{"formula": "monoclinic HfO2", "sg": "P21/c", "case": "As on O's site, charge 0, spin 1/2, on the O site with 3 Hf at a mean 2.08 Å, about C1 symmetry, nucleus: O with 3 Hf at 2.02 to 2.27 Å, 2.64 Å from the atom with the most spin", "xc": "HSE06", "remark": "this charge is never the stable one", "p-orbital spin population in the atom's PAW sphere [electrons]": 0.054}
{"formula": "α-quartz SiO2", "sg": "P3221", "case": "interstitial Si, charge +3, spin 1/2, about C1 symmetry, nucleus: O with 3 Si at 1.72 to 1.78 Å, 1.78 Å from the atom with the most spin", "xc": "HSE06", "remark": "this charge is never the stable one", "p-orbital spin population in the atom's PAW sphere [electrons]": 0.036}